Computed values

LiFeAlH6 (P312)
functional: r2SCAN
weight fraction released as H2 in the first step: 4.73 %

WOSe (Imm2)
functional: r2SCAN+rVV10
volume: 16 Å³/atom